DFT results

substitutional Zn on an Si site near the amorphous SiO2/amorphous InGaZnO4 interface, 1.0 Å deep in the a-SiO2 layer measured from interface 1, bonded to 4 O by TASK (remark: one site in one model; shallow levels aren't counted; includes a wider rearrangement of the stack) → equilibrium charge state for E_F = E_VBM of a-InGaZnO4 2 e, stable charge state at the CBM of amorphous InGaZnO4 -2 e